Computed values

indium sesquioxide (In<sub>2</sub>O<sub>3</sub>), thin (0001)-oriented layer, about 10 Å thick by revTPSS -> ionisation energy 6.4 eV
N<sub>2</sub>ScY (110) surface (space group P4/mmm, #123), 11.8 Å film by WC -> electron affinity (EA) 3.0 eV
NbO<sub>8</sub>V<sub>3</sub> (space group C222, #21) by LDA -> D(E) averaged from about 0.4 eV below to about 0.4 eV above E<sub>F</sub> 0.626 states/eV per atom, spin polarization near the Fermi level 81.17 %, largest single-site spin moment (m<sub>max</sub>) 1.217 Bohr magnetons
NbSe<sub>4</sub>Tl<sub>3</sub> (space group I-43m, #217), Ta atom occupying a Nb lattice site, 1 in 4 by PBE -> ΔE<sub>sub</sub> 0.0 eV
InAlSe2 (space group Cm) by PBE+D3(BJ) -> mass per unit volume 5.213 g/cm3, avg. NN distance r<sub>NN</sub> 2.566 Å, a-axis lattice constant 11.37 Å, unit-cell edge length b 3.941 Å, conventional unit cell angle β 110.3 °, average distance from Al to its 4 nearest neighbors 2.550 Å
SnPt3S2Se6 (space group P3m1), Sb substituting for Se (site 6 of 6), 1 in 24 by r2SCAN+D3(BJ) -> ΔE<sub>sub</sub> 0.4 eV
Ba<sub>2</sub>O<sub>9</sub>SrTi<sub>3</sub> (space group P-3m1, #164) by PBE -> formation energy -3.1 eV per atom
Bi<sub>3</sub>Sb<sub>3</sub>Se<sub>4</sub>Te<sub>5</sub> (space group P1, #1), neutral Bi antisite on the Te site (next to 1 Bi and 2 Sb), 30-atom cell, from the pure elements by PBE+D3 (remark: doubtful: it includes the strain energy of another functional's geometry) -> formation energy E<sub>f</sub> 0.6 eV